Simulation summary

[r²SCAN] tetragonal InPd6Zr (space group P4/mmm): near-Fermi-level density of states (DOS, window half-width ≈ 0.4 eV) = 0.352 states/eV per atom
[PBEsol] tetragonal Cu9Pd2Pt (space group P4/mmm), neutral vacancy on the Pt sublattice, supercell size: 48 atoms: near-Fermi-level density of states (DOS, window half-width ≈ 0.4 eV) = 0.399 states/eV per atom
[HSE06] monoclinic Pt3Co6NbTi2 (space group Pm), Cu substitutional on Pt (next to 8 Co, 2 Nb and 2 Ti), substituted fraction x = 1/6: near-Fermi-level density of states (DOS, window half-width ≈ 0.4 eV) = 0.345 states/eV per atom, spin polarization near EF = 11.11 %, total spin magnetic moment of the cell = 9.341 Bohr magnetons, largest on-site spin moment = 1.871 Bohr magnetons
[r²SCAN+SOC] tetragonal RhCa2N2 (space group I4/mmm), neutral H interstitial, supercell size: 25 atoms: near-Fermi-level density of states (DOS, window half-width ≈ 0.4 eV) = 0.625 states/eV per atom
[r²SCAN+SOC] tetragonal Al4Ga3ZnLa2 (space group P-4m2), Sn substitutional on Ga (5-fold site), substituted fraction x = 1/12: near-Fermi-level density of states (DOS, window half-width ≈ 0.4 eV) = 0.361 states/eV per atom
[mBEEF] tetragonal Ni2Nb (space group I4/mmm), neutral Ni-on-Nb antisite, supercell size: 27 atoms: near-Fermi-level density of states (DOS, window half-width ≈ 0.4 eV) = 0.686 states/eV per atom
[HSE06] Ta4W5 (space group I4/mmm), Nb substituting for W (next to 8 W), 1 in 15: near-Fermi-level density of states (DOS, window half-width ≈ 0.4 eV) = 0.627 states/eV per atom
[HSEsol] hexagonal AuHf2N (space group P63/mmc), Ag substitutional on Au, substituted fraction x = 1/8: near-Fermi-level density of states (DOS, window half-width ≈ 0.4 eV) = 0.342 states/eV per atom
[PBEsol] hexagonal CoTiSi (space group P-62m), Pt substitutional on Si (next to 3 Co and 6 Ti), substituted fraction x = 1/9 (remark: doubtful: the average over energy may be far from the value at the Fermi level itself, and can even change the other way): near-Fermi-level density of states (DOS, window half-width ≈ 0.4 eV) = 0.756 states/eV per atom
[r²SCAN+SOC] Sc10Sb3Te3 (space group P-62m), I substituting for Te, 1 in 6: near-Fermi-level density of states (DOS, window half-width ≈ 0.4 eV) = 0.762 states/eV per atom
[PBEsol] trigonal HfCu2As2 (space group P-3m1): near-Fermi-level density of states (DOS, window half-width ≈ 0.4 eV) = 0.209 states/eV per atom
[HISS] La2AgAu3Sn4 (space group P-4m2), neutral Ag-on-Sn antisite (site 2 of 3), 30-atom cell: near-Fermi-level density of states (DOS, window half-width ≈ 0.4 eV) = 0.286 states/eV per atom
[OFR2] BaMg6Zn4 (space group P-6m2), neutral Mg interstitial, 33-atom cell: near-Fermi-level density of states (DOS, window half-width ≈ 0.4 eV) = 0.379 states/eV per atom
[r²SCAN+D3(BJ)-ATM] orthorhombic RuTi2 (space group Cmcm), neutral vacancy on the Ru sublattice, supercell size: 36 atoms: near-Fermi-level density of states (DOS, window half-width ≈ 0.4 eV) = 0.789 states/eV per atom
[LDA] YAg6Al4 (space group P-6m2): near-Fermi-level density of states (DOS, window half-width ≈ 0.4 eV) = 0.342 states/eV per atom
[LDA] 1T-VS2 (space group P-3m1): near-Fermi-level density of states (DOS, window half-width ≈ 0.4 eV) = 0.582 states/eV per atom, largest on-site spin moment = 0.000 Bohr magnetons
[r²SCAN] rhombohedral WRbCl6 (space group R-3m), Ta substitutional on W, substituted fraction x = 1/4 (remark: doubtful: the cells may be in different spin or electronic states, so their differences needn't come from the stated change): near-Fermi-level density of states (DOS, window half-width ≈ 0.4 eV) = 0.705 states/eV per atom
[r²SCAN-L] MoPAs (space group C2/m): near-Fermi-level density of states (DOS, window half-width ≈ 0.4 eV) = 0.321 states/eV per atom
[HSE06] rhombohedral Ni3PdSe6 (space group R3), neutral vacancy on the Ni sublattice (site 3 of 3), supercell size: 30 atoms: near-Fermi-level density of states (DOS, window half-width ≈ 0.4 eV) = 0.421 states/eV per atom
[TM] KRbCoF6 (space group F-43m): near-Fermi-level density of states (DOS, window half-width ≈ 0.4 eV) = 0.467 states/eV per atom, spin polarization near EF = -97.33 %, largest on-site spin moment = 0.773 Bohr magnetons
[r²SCAN] tetragonal ZnRu2Cr (space group P4/mmm): near-Fermi-level density of states (DOS, window half-width ≈ 0.4 eV) = 0.786 states/eV per atom
[PBEsol] hexagonal molybdenum mononitride (space group P63/mmc), Cl substitutional on N, with 25% chlorine: near-Fermi-level density of states (DOS, window half-width ≈ 0.4 eV) = 0.514 states/eV per atom
[r²SCAN+rVV10] D022 MoNi3 (space group I4/mmm): near-Fermi-level density of states (DOS, window half-width ≈ 0.4 eV) = 0.736 states/eV per atom
[r²SCAN] D019 GaMn3 (space group P63/mmc), vanadium substitutional on Ga, substituted fraction x = 1/6 (remark: not the ground state; doubtful): near-Fermi-level density of states (DOS, window half-width ≈ 0.4 eV) = 0.691 states/eV per atom, spin polarization near EF = -45.96 %, total spin magnetic moment of the cell = 62.8 Bohr magnetons, largest on-site spin moment = 3.781 Bohr magnetons